Calculated properties

According to r2SCAN, HfS₂ (I4̄2d, no. 122) has a c of 10.53 Å. According to PBE, iron incorporated on the cobalt sublattice (site 2 of 8) in Ir₃Co₈Ni₃ (P3m1, no. 156) (12.5% Fe doping) (remark: doubtful) has a c of 28.72 Å.